First-principles data

r2SCAN+SOC run on Sr5Au4Ge(110) surface (space group No. 123), 10.6 Å film (remark: doubtful: it includes the strain energy of another functional's geometry) finished: E_surf = 0.59 J/m^2
BEEF-vdW run on HfZrTa2Se8 (space group No. 12), freestanding sheet, 1 layer finished: N(E) within ~0.2 eV of EF = 0.391 states/eV per atom
PET-OMAD-S (machine-learned potential) run on Cd3Zn2Se4Te (space group Cm), neutral Cd vacancy (site 3 of 3), 30-atom cell, from the pure elements finished: formation enthalpy = 1.55 eV
N12 run on In6Te2Se3S (space group No. 156), Sn at the In position (site 6 of 6), 1 in 18 (remark: doubtful: it includes the strain energy of another functional's geometry) finished: ΔE_sub = 0.76 eV
LDA (VWN) run on WPt3CuAg (space group I4/mmm) finished: calculated bandgap = 0.00 eV
PET-MAD-S 1.6 (machine-learned potential) run on braggite PdPt3S4, As at the S position, 1 in 16 finished: ΔE_sub = 0.71 eV
HSE12 run on Ag2Cu (space group No. 164), Cd at the Ag position (site 1 of 3), 1 in 24 finished: N(E) within ~0.4 eV of EF = 0.213 states/eV per atom
r2SCAN meta-GGA run on PdPt3Ni4Sn8 (space group No. 107) finished: formation energy per atom = -0.19 eV/atom
DFT (PBEsol) run on CaP4 (space group No. 14), neutral P vacancy defect (3-fold site), 30-atom cell, Ca-rich finished: formation enthalpy = 1.02 eV
DFT (PBEsol) run on YHf2N3 (space group Immm), neutral Hf-on-Y antisite, 30-atom cell finished: N(E) within ~0.4 eV of EF = 0.269 states/eV per atom
r2SCAN meta-GGA run on Mg2Pd3Zn4(100) surface (space group No. 12), 8.3 Å film finished: mean NN distance = 2.637 Å, slab thickness d between the centres of the outermost atoms = 7.080 Å, shortest nearest-neighbor distance = 2.600 Å
PBEsol+DMFT run on MnBiS2Br (space group No. 12), Cd at the Mn position (next to 4 Br and 2 S), 1 in 6 (remark: not the ground state) finished: largest paramagnetic-state d-shell local moment at long times = 4.840 μB, largest equal-time local magnetic moment of any d shell = 4.857 μB
r2SCAN meta-GGA run on VNi (space group No. 62), Nb at the vanadium position (10-fold site), 1 in 16 finished: ΔE_sub = 0.10 eV
r2SCAN meta-GGA run on Pb4CdTe2Se3 (space group No. 8) finished: calculated bandgap = 0.84 eV
r2SCAN meta-GGA run on Co2Pt2Ni3(001) surface (space group No. 139), 12.2 Å film finished: total magnetic moment per atom = 0.94 μ_B/atom
DFT (PBEsol) run on InBPSb (space group No. 156) finished: calculated bandgap = 0.17 eV
SevenNet-l3i5 (machine-learned potential) run on Zr3Mn3Ir3SiGe2 (space group No. 44) (remark: doubtful: it relaxed to a cell whose proportions differ from the given one's by over 8%) finished: speed of sound (shear waves, polycrystal) = 1.976 km s⁻¹, Debye temperature from elastic constants = 268.9 K
DFT (PBEsol) run on Ca2CdSb2 (space group No. 62) finished: calculated minimum direct energy gap = 0.260 eV
HSE06 hybrid DFT run on LaLuO3 (space group No. 62), Hf at the Lu position, 1 in 8 (remark: doubtful: two programs disagree under PBEsol) finished: ΔE_sub = 2.01 eV
PET-OMat-S (machine-learned potential) run on PdNb2S4Se2 (space group No. 12), Au at the Pd position, 1 in 5 (remark: doubtful: it includes the strain energy of another functional's geometry) finished: ΔE_sub = 0.92 eV
HSE06+D3(BJ) run on TaSn3S8 (space group No. 164) finished: N(E) within ~0.4 eV of EF = 0.142 states/eV per atom
DFT (PBEsol) run on FeSi2 (space group P4/mmm), Ga substituting for Si, 1 in 16 finished: N(E) within ~0.4 eV of EF = 0.353 states/eV per atom
DFT-LDA run on MnPt7Si2 (space group I4/mmm), (100) surface, 3.9 Å film (remark: not the ground state) finished: vacuum work function = 5.35 eV
r2SCAN meta-GGA run on Ti8CN3 (space group P-4m2), B substituting for N (site 1 of 2), 1 in 6 finished: ΔE_sub = 3.75 eV